Simulation summary

According to HISS, a Sr–H defect pair (Sr_{Hf}–H_{i}) in monoclinic HfO2 (total magnetization (μB): 1 for q = -2, 0 for q = -3) (remark: one charge is never the lowest (negative U); the pair isn't bound at some charges; one vibration describes it poorly; such values missed their lab check) has a Huang-Rhys parameter for charge state -2, from the relaxed geometry of charge state -3 of 63, a ħω_eff, charge state q = -2, along the -2/-3 configuration coordinate of 27 meV, a Huang-Rhys parameter for charge state -3, from the relaxed geometry of charge state -2 of 65, a ħω_eff, charge state q = -3, along the -2/-3 configuration coordinate of 33 meV and a full width at half maximum of the emission band at 0 K for electron capture at charge -2 of 0.59 eV.
At the HISS level, substitutional Cd on the Si site in beta-Si3N4 (P63/m, No. 176) (total magnetization (μB): 1 for q = +1, 2 for q = 0) (remark: the spin is unsure; a lower electronic state was found; one vibration describes it poorly; such values missed their lab check) shows a Huang-Rhys parameter for charge state +1, from the relaxed geometry of charge state 0 of 8.7, a ħω_eff, charge state q = +1, along the +1/0 configuration coordinate of 88 meV, a Huang-Rhys parameter for charge state 0, from the relaxed geometry of charge state +1 of 110, a ħω_eff, charge state q = 0, along the +1/0 configuration coordinate of 38 meV and a full width at half maximum of the emission band at 0 K for electron capture at charge +1 of 0.83 eV.
At the DD-r2SCAN level, an interstitial Fe atom in α-quartz SiO2 (total magnetization (μB): 4 for q = +2, 3 for q = +1) (remark: one vibration describes it poorly; such values missed their lab check) shows a Huang-Rhys parameter for charge state +2, from the relaxed geometry of charge state +1 of 50, a ħω_eff, charge state q = +2, along the +2/+1 configuration coordinate of 16 meV, a Huang-Rhys parameter for charge state +1, from the relaxed geometry of charge state +2 of 70, a ħω_eff, charge state q = +1, along the +2/+1 configuration coordinate of 14 meV, a full width at half maximum of the emission band at 0 K for electron capture at charge +2 of 0.52 eV and a free-to-bound emission linewidth at 0 K (hole capture in charge state +1) of 0.50 eV.
According to DD-r2SCAN, Te on O's site in monoclinic ZrO2 (P21/c) (on the O site with 4 Zr neighbours at a mean 2.21 Å, net spin 0 μB at charge +6 and 1 μB at charge +5) (remark: it has rearranged away from the named sites; one charge is never the lowest (negative U); an unsure charge correction; one vibration describes it poorly; such values missed their lab check) has a Huang-Rhys parameter for charge state +6, from the relaxed geometry of charge state +5 of 29, a ħω_eff, charge state q = +6, along the +6/+5 configuration coordinate of 59 meV, a Huang-Rhys parameter for charge state +5, from the relaxed geometry of charge state +6 of 56, a ħω_eff, charge state q = +5, along the +6/+5 configuration coordinate of 37 meV and a full width at half maximum of the emission band at 0 K for electron capture at charge +6 of 0.43 eV.
According to HISS, substitutional S on the O site in monoclinic ZnGaInO4 (P2/m, No. 10) (cation-ordered model, O sublattice site surrounded by 2 Ga + 2 Zn at 2.03 Å on average, spin moment 0 μB at charge +2 and 1 μB at charge +1, higher-energy local minimum at charge +2) (remark: one charge is never the lowest (negative U); a lower electronic state was found; one vibration describes it poorly; from an extrapolated curve; such values missed their lab check) has a Huang-Rhys parameter for charge state +1, from the relaxed geometry of charge state +2 of 140.
At the DD-r2SCAN level, substitutional Se on the O site in alpha-Al2O3 (total magnetization (μB): 0 for q = +6, 1 for q = +5) (remark: it has rearranged away from the named sites; an unsure charge correction; one vibration describes it poorly; such values missed their lab check) shows a Huang-Rhys parameter for charge state +6, from the relaxed geometry of charge state +5 of 26, a ħω_eff, charge state q = +6, along the +6/+5 configuration coordinate of 51 meV, a Huang-Rhys parameter for charge state +5, from the relaxed geometry of charge state +6 of 70, a ħω_eff, charge state q = +5, along the +6/+5 configuration coordinate of 40 meV and a full width at half maximum of the emission band at 0 K for electron capture at charge +6 of 0.74 eV.
At the HSE level, a N–H defect pair (N_{C}–H_{i}) in 4H-SiC (P63mc, No. 186) (quasi-cubic C site, spin moment 0 μB in charge state +2 and 1 μB in charge state +1) (remark: a lower electronic state was found; it has rearranged away from the named sites; one charge is never the lowest (negative U); the pair isn't bound at some charges; one vibration describes it poorly; such values missed their lab check) shows a Huang-Rhys parameter for charge state +2, from the relaxed geometry of charge state +1 of 17, a ħω_eff, charge state q = +2, along the +2/+1 configuration coordinate of 155 meV and a ħω_eff, charge state q = +1, along the +2/+1 configuration coordinate of 83 meV.
According to HSE, a vacancy–H defect pair (V_{O}–H_{i}) in monoclinic Ga2O3 (O site with 3 Ga ligands, mean bond length 1.91 Å, net spin moment 0 μB when the charge is +3 and 1 μB when it is +2, metastable geometry at charge +3) (remark: it has rearranged away from the named sites; one charge is never the lowest (negative U); the pair isn't bound at some charges; one vibration describes it poorly; such values missed their lab check) has a Huang-Rhys parameter for charge state +3, from the relaxed geometry of charge state +2 of 66, a ħω_eff, charge state q = +3, along the +3/+2 configuration coordinate of 24 meV and a ħω_eff, charge state q = +2, along the +3/+2 configuration coordinate of 29 meV.